With TASK, we obtain for interstitial O near the interface of SiO2 on the polar faces of 4H-SiC (model 3) (5.6 Å into the 4H-SiC from interface 1, the Si face, (0001), of 4H-SiC against SiO2, bonded to 1 C + 2 Si at charge +2, bonded to 4 Si at charge -2) (remark: one site in one model; its depth differs with its charge; the same calculation in HSE06 missed its lab check) a thermodynamic charge-state transition energy (+1/0) measured from the valence band top of 4H-SiC of 0.08 eV and a thermodynamic charge-state transition energy (0/-2) measured from the valence band top of 4H-SiC of 2.21 eV.